| formula | symmetry | method | surface energy σ [J/m2] |
|---|---|---|---|
| (1 2 0) orthorhombic LiInS₂ surface | - | r²SCAN+rVV10 | 0.64 |
| (0 1 0) Y₆CoBi₂ surface | Imm2, #44 | r²SCAN+rVV10 | 1.02 |